First-principles data

Calculations on the first transition state in the aqueous cleavage of the Sn-N bond of Sn(OH)3-NHSn(OH)3 (a cluster model of the oxidised surface of a nitride of Sn) by HF (3 further explicit waters, etchant at 1 mol/L, a path on which the metal first binds the new group; at this point: Sn-F forms, Sn-O breaks and H transfer) with ωB97M-V/SMD//B3LYP-D4 yield a Sn-N Wiberg bond order (bond to the leaving group) of 0.58, an intrinsic atomic orbital charge on the central Sn of 1.95 e, an intrinsic atomic orbital charge on the leaving N of -0.94 e and a Sn-F Wiberg bond order (forming bond) of 0.12.

With ωB97M-V/SMD//B3LYP-D4, we obtain for the transition state in the aqueous cleavage of the Sn-N bond of Sn(OH)3-NHSn(OH)3 (a cluster model of the oxidised surface of a nitride of Sn) by water (3 further explicit waters, in pure water, hydrolysis; at this point: Sn-N breaks) a Sn-N Wiberg bond order (bond to the leaving group) of 0.06, an intrinsic atomic orbital charge on the central Sn of 1.97 e and an intrinsic atomic orbital charge on the leaving N of -0.99 e.